Simulation summary

With r²SCAN, we obtain for a Ga atom (bonded to 4 O; 2.60 Å from the defect) at an O vacancy (charge +2; the missing O was bonded to 2 Ga and 2 Zn; nearest metals Zn at 1.8 Å, Zn at 2.5 Å, Ga at 2.5 Å, Ga at 2.6 Å and Zn at 3.5 Å) in amorphous InGaZnO4 of low density (5.24 g/cm³) (remark: such values missed their lab check; a learned potential made the glass; includes a lasting rearrangement of the glass) a ⁷¹Ga C_Q of -11.2 MHz and an EFG asymmetry parameter η of 0.74.